Computed values

With DFT (r2SCAN), we obtain for Hf3Ti2In3 (Immm, #71) a largest Hf–ligand distance in the first coordination shell of 3.203 Å.